First-principles data

1. BaMg$_2$S$_3$ [Immm], Se at the S position (Se$_\text{S}$) (6-fold site), on 1 of 27 sublattice sites: BEEF-vdW computed max. energy gap near E$_F$ 2.192 eV, computed E$_{LUMO}$ − E$_{HOMO}$ 2.192 eV